Computed values

When BiNa2Rb(010) surface [Pmmn] (10.8-Å-thick slab) is calculated with r2SCAN+rVV10, the VBM depth below vacuum is 2.83 eV.
We ran HSE06 hybrid DFT on Ag2Ca3F8(001) surface [P2/m] (9.6-Å-thick slab) and found that its VBM depth below vacuum is 7.41 eV.
When MgSi2SrZn2(11-20) surface [P-3m1] (4.2-Å-thick slab) is calculated with WC, the VBM depth below vacuum is 3.89 eV.
We ran r2SCAN-L on Na2PtSe2(100) surface [Cmc2_1] (7.4-Å-thick slab) and found that its VBM depth below vacuum is 4.01 eV.
We ran HSE12s+SOC on a neutral Te-on-Se antisite (Te_Se) (site 2 of 2) in a sheet of ReSeTe (calculated in a cell of 36 atoms) (remark: doubtful) and found that its VBM depth below vacuum is 5.24 eV.
We ran optPBE-vdW on caesium nickel bromide(11-20) surface [P6_3/mmc] (14.8-Å-thick slab) and found that its VBM depth below vacuum is 5.49 eV.
When AgSe2Y(001) surface [P2_12_12_1] (13.6-Å-thick slab) is calculated with DFT (PBEsol), the VBM depth below vacuum is 5.76 eV.
We ran PBEsol+D3(BJ) on a sheet of AsCuO2 [P-1] (3-layer-thick film) and found that its VBM depth below vacuum is 4.62 eV.
We ran DFT (PBEsol) on As2BaMgSn(100) surface [Cmc2_1] (9.1-Å-thick slab) and found that its VBM depth below vacuum is 3.22 eV.
We ran r2SCAN+D3(BJ) on ilmenite-type magnesium titanium trioxide(10-11) surface (12.5-Å-thick slab) and found that its VBM depth below vacuum is 6.50 eV.
When the (010) surface of CuCd2GaS4 [Cm] (3.9 Å film) is calculated with HSE06 hybrid DFT, the VBM depth below vacuum is 5.92 eV.
We ran SOGGA on a neutral V vacancy in a sheet of MgV2O2F8 (26-atom cell) and found that its VBM depth below vacuum is 9.09 eV.
When ordered Mg0.5Zn0.5Se(110) surface [Pna2_1] (10.7-Å-thick slab) is calculated with r2SCAN+rVV10, the VBM depth below vacuum is 5.91 eV.
We ran HSE06 hybrid DFT on a (110) film of magnesium difluoride (~10 Å thick) and found that its VBM depth below vacuum is 10.37 eV.
We ran r2SCAN+D4 on CaGaLiN2(010) surface [P2_1/c] (13.8-Å-thick slab) and found that its VBM depth below vacuum is 3.99 eV.
When the (001) surface of RbKS [Pnma] (9.4 Å film) is calculated with DFT-LDA, the VBM depth below vacuum is 2.75 eV.